GW (G0W0 from PBE) predicts that gamma-silver sulfide iodide has a calculated direct band gap of 1.342 eV. In the lab, Ag3SI (α, Im-3m) shows an optical gap of 1.47 eV (298 K, quenched, photoacoustic spectroscopy). vdW-DF-cx gives AlAs (P63mc) (on the lattice of AlP) a calculated direct band gap of 2.143 eV. As measured, unstrained AlAs (F-43m) has a smallest direct gap of 3.0 eV (298 K). HSE06@PBE predicts that rhombohedral Al2 La1 O6 Y1 (R32) (+1.2% biaxial strain in the (0001) plane) has a calculated direct band gap of 6.756 eV. PBE0 predicts that SrTiO3 (R3m) has a calculated direct band gap of 4.490 eV. In the lab, SrTiO3 (cubic perovskite, Pm-3m) shows a smallest direct gap of 3.75 eV (Γ-Γ). HSE06@PBE predicts that monoclinic zinc hexafluorostannate (ZnSnF6) (Pm) (+2% biaxial strain in the (100) plane, other dimensions held) has a calculated direct band gap of 3.986 eV. GLLB-SC gives zinc-blende Si0.5Ge0.5 (+0.75% biaxial strain in the (001) plane) a calculated direct band gap of 1.714 eV. GW (G0W0 from PBE) gives hexagonal C1 F1 O3 Rb1 Zn1 (P-6m2) (on the lattice of KZnCO3F) a calculated direct band gap of 3.481 eV. GW (G0W0 from PBE) predicts that HfSn2SiO8 (C2/m) has a calculated direct band gap of 3.723 eV.